DFT results

Task: estimate the r2SCAN meta-GGA result for WReBe₃Si (space group #186).
Answer: ΔHf -0.27 eV atom⁻¹

Q: What does r2SCAN+U ΔSCF give for LaGdSiO₅ (space group #14) (site: Gd)?
A: The Ce³⁺ Stokes shift is 0.29 eV.

Q: What does r2SCAN meta-GGA give for MgIn₂Al₆As₈Te (space group #36)?
A: The average volume per atom is 25.0 Å³/atom.

Q: What does r2SCAN meta-GGA give for Mg₈TiHg₇ (space group #139)?
A: The magnetization M is 0.00 μB/atom.

Q: What does r2SCAN+rVV10 give for CuAlTe2 (space group Pna21)?
A: The magnetization M is 0.00 μB/atom.

Q: What does r2SCAN meta-GGA give for Zr₉N₁₀ (space group #12) (NSP calculation)?
A: The density is 6.15 g/cm³, the cohesion energy is 7.00 eV atom⁻¹ and the total DOS at the Fermi energy is 0.344 per eV per atom.

Task: estimate the DFT (PBEsol) result for the (103) surface plane of Sc₃C₂ (space group #70).
Answer: specific surface energy 1.27 J/m²

Q: What does r2SCAN meta-GGA give for Pb₂CuBS₄ (space group #82)?
A: The ΔHf is -0.44 eV atom⁻¹.

Task: estimate the r2SCAN meta-GGA result for Ta₂MoOs (space group #225).
Answer: mean formation energy of a set of vacancies 2.65 eV

Task: estimate the r2SCAN meta-GGA result for ordered In₀.₅Al₀.₅N (space group #26).
Answer: r2SCAN electronic dielectric constant 5.48

Task: estimate the r2SCAN meta-GGA result for the (011) surface of monoclinic MoO2 (space group P21/c).
Answer: adsorption energy of the undissociated H₂ molecule with the r²SCAN meta-GGA -0.46 eV

Q: What does r2SCAN meta-GGA give for the (101) surface plane of Li₄RhH₄ (space group #87)?
A: The specific surface energy is 0.67 J/m².